DFT results

r2SCAN run on Sm-Mg-Co compound SmMgCo (Cmcm, orthorhombic) (remark: 4f moments left out) finished: site magnetic moment (max.) = 1.54 Bohr magnetons, μ_0M_s = 0.00 T, absolute DOS spin polarization at E_F = 0.00 %, ferromagnetic stabilization energy relative to the lowest competing magnetic order = -33 meV per magnetic atom
r²SCAN+U+rVV10 run on spinel LiCrGeO4 (Imma, orthorhombic) finished: net magnetic moment μ = 0.00 μB/atom
BEEF-vdW run on Gd-Cu-Ga compound GdCuGa2 (Cmcm, orthorhombic) finished: net magnetic moment μ = 1.79 μB/atom
r2SCAN run on La4YSi2B8 (P4/mbm, tetragonal) finished: net magnetic moment μ = 0.00 μB/atom
RPBE run on V5CAs3 (P63/mcm, hexagonal), (10-10) surface, slab: large finished: adsorption energy of CO calculated with the RPBE functional = -1.42 eV
HSE06 run on KLaSi(CN2)4 (P21212) finished: computed direct gap E_g^dir = 5.35 eV, computed fundamental gap including spin–orbit effects = 5.29 eV
r2SCAN run on TbNi4Cu (P-6m2) (remark: 4f moments left out) finished: site magnetic moment (max.) = 0.38 Bohr magnetons, μ_0M_s = 0.18 T, absolute DOS spin polarization at E_F = 53 %, ferromagnetic stabilization energy relative to the lowest competing magnetic order = 12 meV per magnetic atom
r2SCAN run on BeCdGe2P4 (I-42m, tetragonal) finished: E_f = -0.20 eV per atom
GW (G0W0@r²SCAN) run on In8Sb(AsF6)7F6 (R-3, rhombohedral), start: r²SCAN finished: computed E_gap = 6.80 eV
r²SCAN+rVV10 run on Gd3YO6 (R-3) finished: volume per atom = 15.4 Å³/atom
r²SCAN+U run on thortveitite-type manganese(II) pyrovanadate, (110) surface finished: γ_surf = 0.58 J/m2
PBEsol run on V8C7 (vanadium carbide) (P4332, cubic) finished: rigidity modulus = 196 GPa, tensile modulus = 473 GPa
r²SCAN+rVV10 run on Sc-Ru-Rh compound Sc2RuRh (Fm-3m, cubic) finished: rigidity modulus = 70 GPa, tensile modulus = 183 GPa
r²SCAN+rVV10 run on Y5Cu2Te2 (yttrium copper telluride) (Cmce, orthorhombic) finished: net magnetic moment μ = 0.08 μB/atom
r²SCAN+rVV10 run on Li4Sr3Si2N6 (C2/m), (11-2) surface finished: ionization energy = 2.66 eV
r2SCAN run on chalcopyrite LiGaTe2 (I-42d) finished: E_f = -0.74 eV per atom
r2SCAN run on Ru2IrB2 (ruthenium iridium boride) (P4/mbm, tetragonal), (111) surface finished: work function Φ = 5.19 eV
OFR2 run on GaTi3N2 (gallium titanium nitride) (P63/mmc, hexagonal) finished: volume per atom = 11.6 Å³/atom
r²SCANh run on MnTaO4 (P-1) finished: computed direct gap E_g^dir = 2.39 eV, ρ = 7.59 g/cm³, energy above the convex hull of competing phases = -9 meV/atom
r2SCAN run on Ca2Zn5Si (calcium zinc silicide) (Amm2, orthorhombic) finished: E_f = -0.32 eV per atom
r²SCAN+rVV10 run on La6IrO12 (R-3) finished: ρ = 6.71 g/cm³, energy above the convex hull of competing phases = -1 meV/atom, cohesive energy (E_coh) = 6.71 eV per atom
r2SCAN run on ordered CaZr0.25Ti0.75GeO5 (P-1, triclinic) finished: rigidity modulus = 62 GPa, tensile modulus = 158 GPa
HSE06 run on Bi4MgTe7 (bismuth magnesium telluride) (P-3m1, trigonal) finished: computed direct gap E_g^dir = 0.98 eV
the study of doping limits (r²SCAN, against HSE06's band edges) run on Mg2ZnAs2 (magnesium zinc arsenide) (P3m1, trigonal) finished: n-type pinning energy below the CBM = 0.199 eV, p-type Fermi level limit above E_v = -0.38 eV
r2SCAN run on LaMg4Sn2 (P42/mnm) finished: net magnetic moment μ = 0.00 μB/atom
r²SCAN+rVV10 run on KNa2ErI6 (potassium sodium erbium iodide) (C2, monoclinic) finished: E_f = -1.54 eV per atom
r2SCAN run on Mg2B (magnesium boride) (P-3m1, trigonal), (0001) surface finished: energy of adsorption of OH (r²SCAN meta-GGA) = -2.07 eV, Cl adsorption energy (r2SCAN) = -2.20 eV, r2SCAN adsorption energy of Cl relative to that of OH = -0.132 eV
r2SCAN run on Cs2AgNbS4 (cesium silver niobium sulfide) (Fddd, orthorhombic) finished: r2SCAN-calculated ε_inf = 3.93
r2SCAN run on V2ZnC MAX phase finished: net magnetic moment μ = 0.00 μB/atom
PBEsol run on Pd3Te2 (palladium telluride) (Cmcm, orthorhombic) finished: net magnetic moment μ = 0.00 μB/atom
r²SCAN+rVV10 run on Ho2CF2 (P-3m1) finished: rigidity modulus = 84 GPa, tensile modulus = 209 GPa
r2SCAN run on Ba2ZnO3 (barium zinc oxide) (C2/c, monoclinic), V_{O}^× defect finished: E_f(V_X) for the most electronegative element X = 4.43 eV, change in net magnetic moment per vacancy = 0.00 Bohr magnetons